{"compound": "InGaZnO4 (amorphous, low density, 5.53 g/cm³)", "system": "O atom (bonded to 1 In, 1 Ga and 2 Zn; 3.01 Å from the defect) at an O vacancy (charge 0; the missing O was bonded to 2 In, 1 Ga and 1 Zn; nearest metals Ga at 1.4 Å, Zn at 1.6 Å, In at 2.5 Å, In at 2.9 Å and Ga at 3.1 Å)", "method": "HSE06 on r2SCAN geometries", "remark": "such values missed their lab check; a learned potential made the glass", "C_Q(¹⁷O) [MHz]": -1.97}